First-principles data

Formula; Case; Theory; Remark; Log10 of the zero-point-corrected forward rate per second (at 125 °C); Log10 of the zero-point-corrected forward rate per second (at 400 °C)
near-interface Ga dangling bond backed by three As, Al2O3 on In0.5Ga0.5As(110); 1.2 Å into the In0.5Ga0.5As from interface 1, the upper (110) face of In0.5Ga0.5As against Al2O3, total charge 0, reaction: Ga• + NH3 → Ga-NH2 + H; RPBE + transition-state theory with a kT/h prefactor; "one path at one site in one model; the released atom ends up bonded, not free; not checked against measurements"; 2.5; 7.0